Calculated properties

Formula	Space group	Case	Theory	Remark	Result
bare TiN(100)	-	band of the Mo-O stretch of O bonded to Mo and Ti (the higher in wavenumber of 2 such; one mode per cell) at the reacting site after the step MoO2Cl2 → MoO2Cl* + Cl*, slab model with a cell area of 1.2 nm²	rev-vdW-DF2	not checked against measurements; the product may have lower forms	infrared band strength per cell for out-of-plane polarisation 12 km/mol
AlN(0001), with three F for every four top Al atoms	-	surface Al atom (bonded to 3 N and F; 1.8 Å below the adsorbate-free surface's top heavy atom) beside intact adsorbed pyridine, coverage 1.00 per nm²	r²SCAN ΔSCF on r²SCAN+rVV10 geometries	its lab check passed, but had no case like this; the slab has an unscreened polarization field; the slab's own field lowers the top's lines by roughly 0.55 eV against the substrate's; a bond of the surface opens	binding energy offset of the aluminum 2p3/2 photoemission peak from the substrate's own peak 0.77 eV; Al 2p3/2 XPS shift due to initial-state effects, measured from the substrate's own peak 0.48 eV
amorphous gallium-zinc oxide (5:1 Ga:Zn)	-	O atom (bonded to 1 Ga and 2 Zn; 3.56 Å from the defect) at an O vacancy holding one H (charge +1; as H on metal; the missing O was bonded to 3 Ga; nearest metals Ga at 1.8 Å, Ga at 2.3 Å, Ga at 3.1 Å, Zn at 3.1 Å and Ga at 3.5 Å)	r2SCAN	such values missed their lab check; a learned potential made the glass; the sign means little, as η is near 1	NQCC C_Q for ¹⁷O -5.02 MHz; asymmetry ηQ of the quadrupole coupling tensor 0.99
(101) surface of α-cristobalite SiO2 with 4.9 Q³ silanols per nm²	-	reaction O-H* + BH3 → O-BH2* + H2 (first ligand exchange), computational cell spanning 1.63 nm^2	r²SCAN+rVV10	-	length of the new boron–oxygen bond in the reaction product 1.36 Å
bare Cu(100) surface	-	ordered monolayer of the amine C10H6F17N (R-NH2 → RNH2*, R = 1H,1H,2H,2H-perfluorodecyl), 2.25 × 10¹⁴ molecules/cm², 1 per cell	BEEF-vdW on rev-vdW-DF2 geometries	this kind of calculation missed its lab check; such changes were mostly too negative	work function difference (coated minus uncoated) -0.90 eV
low-density amorphous structure of InGaZnO4 at 5.53 grams per cubic centimetre	-	O atom (bonded to 2 Ga and 1 Zn; 2.56 Å from the defect) at an O vacancy holding two H (charge 0; as two H on metals; the missing O was bonded to 3 In and 1 Ga; nearest metals Ga at 1.9 Å, In at 2.3 Å, In at 2.4 Å, In at 2.8 Å and Zn at 3.3 Å)	HSE06 on r²SCAN geometries	such values missed their lab check; a learned potential made the glass; includes a lasting rearrangement of the glass	NQCC C_Q for ¹⁷O 5.40 MHz
cubic W	Pm-3n, no. 223	A15-type, sheared along [110] on the (001) plane, remaining stresses relaxed to zero	r2SCAN	-	deformation energy (1.4% strain in shear) 1.1 meV atom⁻¹; deformation energy (3.5% strain in shear) 6.6 meV atom⁻¹; deformation energy (7% strain in shear) 26.3 meV atom⁻¹; deformation energy (10.5% strain in shear) 58.7 meV atom⁻¹; deformation energy (14% strain in shear) 103.3 meV atom⁻¹; deformation energy (17.5% strain in shear) 159.5 meV atom⁻¹
amorphous indium-gallium oxide (1:5 In:Ga)	-	O atom (bonded to 1 In and 2 Ga at 1.85 to 2.02 Å), sample 8, generated by quenching, no defect introduced	r²SCAN with semicore states	such values missed their lab check; a learned potential made the glass	NQCC C_Q for ¹⁷O 5.41 MHz
a-InGaZnO (In:Ga:Zn = 1:4:1)	-	O atom (bonded to 2 In and 1 Ga at 1.82 to 2.12 Å), sample 8, generated by quenching, no defect introduced	LAK on r²SCAN geometries	such values missed their lab check; a learned potential made the glass	NQCC C_Q for ¹⁷O 4.67 MHz
Mo	Im-3m	dissolved K	RPBE on r²SCAN geometries	the same calculation in r2SCAN missed its lab check on differences between solutes	activation energy for vacancy-mediated diffusion at equilibrium, referenced to the most stable site 3.51 eV
initially bare Si(111), with adatoms and rest atoms (2×2), after adsorbing 15.6 Cl per nm²	-	1.53 nm² cell	HSE06//r²SCAN+rVV10	a rebuilt layer, which a real surface needn't reach; r2SCAN+rVV10 missed its lab check on level shifts	shift of the vacuum level from the unmodified surface, relative to the potential deep in the slab 1.18 eV
fifth transition state in the aqueous cleavage of the Si-O bond of SiF3-OAl(OH)2(H2O) (a cluster model of a silicate of Al) by F⁻	-	3 further explicit waters, etchant at 1 mol/L, associative path; at this point: Si-O breaks	ωB97M-V/SMD//B3LYP-D4	-	WBI(Si–O_leaving) 0.06; charge of the central Si in Knizia's intrinsic atomic orbital scheme 2.04 e; net atomic charge of the leaving O from IAO population analysis -0.96 e
hydroxylated hexagonal La2O3(0001) (10.0 OH/nm²)	-	surface O atom (bonded to 3 La, and to Al of the adsorbate; 0.3 Å below the adsorbate-free surface's top heavy atom) beside the adsorbed product of the step O-AlCl2* + H2O → O-AlCl(OH)* + HCl (earlier: AlCl3 monomer binds at O-H and loses Cl as HCl), areal coverage of 0.83 per square nanometer	r²SCAN+rVV10	one of several forms of this termination; the surface is metastable, as it has a lower form; the product may have lower forms	length of the shortest oxygen–lanthanum bond 2.43 Å; longest O–La bond length 3.10 Å; r(O_surf–Al_ads) 1.72 Å
surface decomposition of CH3N(CH2)CH2CH2N(CH3)CH3* to CH3N(CH)CH2CH2N(CH3)CH3* + H* on the Al termination of Ni2Al3(10-11)	-	-	rev-vdW-DF2	this method missed its lab check; the barrier may be too low, as DFT didn't follow the whole path	energy barrier for the surface reaction from the adsorbed initial state 1.22 eV
SiO2/Si0.75Ge0.25(110) system with the in-plane lattice parameter fixed to that of Si	-	Si atom (bonded to 1 P at 2.34 Å, 2 Si at 2.35 to 2.36 Å and 1 Ge at 2.45 Å; bonded to the added P; 0.8 Å into the Si0.75Ge0.25 from the interface) at a Si dangling bond (backed by two O and one Si) with P in place of the Si (charge 0; 1.5 Å into the amorphous SiO2 from the interface) in a stack	HSE06 ΔSCF	atoms' shifts narrowly missed their lab check; one small model of the interface; the frozen core made Si's shifts 12% too large in test molecules	XPS binding-energy shift of Si 2p from the same atom's defect-free value 0.09 eV
sublimation Li4(C4F9O)4(s) → Li4(C4F9O)4(g) (C4F9O has SMILES [O-]C(C(F)(F)F)(C(F)(F)F)C(F)(F)F)	-	molecular solid, space group: P21/c, formula units per primitive cell: 4	rev-vdW-DF2	this method missed its lab check on differences between like compounds; the molecule's bonding changes as it leaves the crystal; this functional's sublimation energies depend on the pseudopotentials	static sublimation energy without vibrational contributions 105.5 kJ/mol; enthalpy of sublimation at 298 K, estimated as the static sublimation energy minus 2RT 100.5 kJ/mol; negative of the intermolecular lattice energy 110.4 kJ/mol; ΔE_relax (isolated molecule, crystal geometry → optimized geometry) -5.0 kJ/mol
Hf0.5Zr0.5O2, antipolar o-phase (Pbca), Mg on 3.12% of cation sites, 1.56% of O sites vacant for charge compensation and another 1.56% of O sites vacant without compensation	-	fully relaxed Zr16Hf15MgO62 supercell, one special quasi-random structure	LDA	not checked against measurements	relative energy with respect to the ferroelectric Pca2_1 phase -9.6 meV per formula unit
cubic ScAl	Pm-3m, no. 221	chemical (antisite) disorder, S = 0.75, where S = 1 is full order and S = 0 a random alloy, magnetic moments started ferromagnetic	r²SCAN on PBEsol geometries	this functional tends to overestimate metals' moments; relaxed without spin	N(EF) 0.63 states/(eV atom); total energy per atom referenced to the perfect lattice 0.095 eV atom⁻¹
(0001)-oriented α-Al2O3 with a hydroxylated surface, 15.3 bridge-bonded OH per nm²	-	reaction O-H* + O-SiH2(NHtBu)* → (O)2SiH2* + tBuNH2 (later ligand exchange; following O-H* + SiH2(NHtBu)2 → O-SiH2(NHtBu)* + tBuNH2; the grafted Si is bonded to one O of the surface), 1.37 nm² simulation cell	HSE06-D3(BJ)//r²SCAN+rVV10	not checked against measurements	reaction energy to separated products at the most favourable site found 0.48 eV
polar Pca2₁ Hf0.5Zr0.5O2 containing Er on 6.25% of cation sites together with compensating O-site vacancies on 1.56% of O sites	-	in-plane cell vectors of the polar phase's (001) plane scaled by +2% biaxial strain, own orientation of lowest energy, one special quasi-random Hf15Zr15Er2O63 cell	r2SCAN	not checked against measurements	energy above the polar Pca2_1 film -14.5 meV per formula unit
initially bare Al(111), then modified (added Br: 3.6 per nm²)	-	recoil ejection of AlBr from the surface, kick along the outward normal to the group AlBr as a whole with ligands that it shared with its neighbours, which has 9 Al-Al and 1 Br-Al bonds to the surface and whose Al lies 2.66 Å below the highest atom, 0.83 nm² cell at 0 K, one trajectory after a recoil of 3.212 eV	r²SCAN molecular dynamics	-	ΔE_pot at 23.01 fs 0.26 eV; ΔE_pot at 44.76 fs 0.48 eV; ΔE_pot at 70.07 fs 0.85 eV; ΔE_pot at 97.34 fs 1.23 eV; ΔE_pot at 132.4 fs 1.90 eV; ΔE_pot at 183.05 fs 2.25 eV
a-InGaZnO (In:Ga:Zn = 2:3:1)	-	O atom (bonded to 3 Ga; 3.38 Å from the defect) at interstitial H (charge -1; as a hydroxyl; nearest metals Ga at 2.4 Å, Ga at 2.5 Å, In at 2.6 Å, Ga at 2.7 Å and In at 2.9 Å)	HSE06 on r²SCAN geometries	such values missed their lab check; a learned potential made the glass; it may ionize in a larger cell; metals trap two of the electrons, and in HSE06 such forms are almost never as stable as charge +1	NQCC C_Q for ¹⁷O 5.98 MHz
step in which adsorbed N2H4 and adsorbed CH3O react to give adsorbed CH3OH and adsorbed NH2NH on Hf/N-terminated HfN(100)	-	-	harmonic transition-state theory on RPBE//rev-vdW-DF2	a lower minimum lies just before the saddle	log10 of the forward rate constant in s⁻¹ at 200 °C, per site at unit coverages 4.7; log10 of the forward rate constant in s⁻¹ at 300 °C, per site at unit coverages 6.0; log10 of the forward rate constant in s⁻¹ at 400 °C, per site at unit coverages 7.0
amorphous indium-gallium oxide (1:2 In:Ga)	-	Ga atom (bonded to 4 O at 1.84 to 1.90 Å), sample 6, generated by quenching, no defect introduced	r²SCAN with semicore states	such values missed their lab check; a learned potential made the glass	⁷¹Ga quadrupole coupling constant (C_Q) 14.0 MHz